DFT results

formula	space group	case	theory	result
BaZrTe6	Amm2	sheet, 1 layer	PBE+D3(BJ)	cleavage energy 0.54 J m-2
MgCd₂PAs	P3m1, No. 156	neutral Cd vacancy (VCd) (next to 3 As, 3 Cd and 1 P), 30-atom supercell	PBEsol	average nearest-neighbor outward relaxation at the defect site -0.164 angstrom; greatest distance moved by any host atom 0.263 angstrom
PbSiC₂	P3m1, No. 156	neutral Pb-on-Si antisite defect (PbSi) (site 1 of 2), 32-atom cell, chemical potentials of the pure elements	MACE-MPA-0 (machine-learned potential)	E_f 2.94 eV
ordered Mg₀.₅Zn₀.₅O	Pm, No. 6	Sb incorporated on the Mg sublattice (SbMg) (site 3 of 3), site fraction 1/6	PBEsol	substitution energy 5.34 eV